Computed values

According to DFT-HSE06, a neutral vacancy on the germanium sublattice in tetragonal MgSc2Ge2 (space group P4/mbm) (30-atom simulation cell) has a D(E) averaged from about 0.4 eV below to about 0.4 eV above EF of 0.302 states/eV per atom.
At the MS0 level, a calcium-for-lanthanum substitution in cubic La4Si3 (space group I-43d) (3.12% Ca doping) shows a D(E) averaged from about 0.4 eV below to about 0.4 eV above EF of 0.491 states/eV per atom.
According to DFT-r2SCAN, a neutral Ga-on-Ag antisite (site 2 of 4) in Sr2Ag5Ga3 (space group P-4m2) (30-atom cell) has a D(E) averaged from about 0.4 eV below to about 0.4 eV above EF of 0.371 states/eV per atom.
According to DFT-HSE06, a neutral vacancy on the niobium sublattice (8-fold site) in tetragonal Nb6WRh (space group I4/mmm) (32-atom simulation cell) has a D(E) averaged from about 0.4 eV below to about 0.4 eV above EF of 0.664 states/eV per atom.
At the DFT-HSE06 level, a silver-for-zinc substitution (next to 2 Sc, 2 Y and 10 Zn) in tetragonal YScZn6 (space group P4/mmm) (1 in every 24 substituted) shows a D(E) averaged from about 0.4 eV below to about 0.4 eV above EF of 0.242 states/eV per atom.
At the DFT (LDA) level, a sheet of PtTa2S2Se4 shows a D(E) averaged from about 0.4 eV below to about 0.4 eV above EF of 0.158 states/eV per atom.
At the HISS level, neutral yttrium on the ruthenium site in tetragonal YRuSi (space group P4/nmm) (24-atom simulation cell) shows a D(E) averaged from about 0.4 eV below to about 0.4 eV above EF of 0.417 states/eV per atom.
At the DFT-HSE06 level, a gold-for-iron substitution in orthorhombic FePd2Ni5 (space group Pbam) (1 in every 4 substituted) shows a D(E) averaged from about 0.4 eV below to about 0.4 eV above EF of 0.270 states/eV per atom, a DOS spin polarization near EF of -29.74 %, a total spin moment ms of the cell of 31.46 μB and a highest spin moment of any atom of 3.569 μB.
According to BEEF-vdW, monoclinic Ga5Al3N6P2 (space group Cm) has a D(E) averaged from about 0.4 eV below to about 0.4 eV above EF of 0.034 states/eV per atom.
According to DFT-r2SCAN, a neutral vacancy on the lanthanum sublattice (next to 8 Cu and 4 Pd) in orthorhombic La2PdCu3 (space group Fmmm) (36-atom simulation cell) has a D(E) averaged from about 0.4 eV below to about 0.4 eV above EF of 0.569 states/eV per atom.
According to DFT-r2SCAN, a niobium-for-vanadium substitution (site 2 of 4) in monoclinic HfTa3V4C8 (space group Pm) (1 in every 8 substituted) has a D(E) averaged from about 0.4 eV below to about 0.4 eV above EF of 0.403 states/eV per atom.
At the WC level, a calcium-for-magnesium substitution in hexagonal Mg2NiAl3 (space group P6_3/mmc) (8.33% Ca doping) shows a D(E) averaged from about 0.4 eV below to about 0.4 eV above EF of 0.320 states/eV per atom.
According to DFT-PBEsol, a neutral vacancy on the magnesium sublattice in hexagonal Mg3Y3Au2Al (space group P-62m) (27-atom simulation cell) has a D(E) averaged from about 0.4 eV below to about 0.4 eV above EF of 0.651 states/eV per atom.
At the HSE12s level, a mercury-for-aluminum substitution in tetragonal MgZnGaAl2 (space group I4mm) (1 in every 10 substituted) shows a D(E) averaged from about 0.4 eV below to about 0.4 eV above EF of 0.213 states/eV per atom.
According to DFT-PBEsol, neutral germanium on the iridium site (site 2 of 3) in tetragonal Ca2Ir4ZnGe3 (space group P-4m2) (30-atom simulation cell) has a D(E) averaged from about 0.4 eV below to about 0.4 eV above EF of 0.420 states/eV per atom.
At the vdW-DF-C09 level, a cadmium-for-titanium substitution in A15 Ti3Pt (4.17% Cd doping) shows a D(E) averaged from about 0.4 eV below to about 0.4 eV above EF of 1.177 states/eV per atom.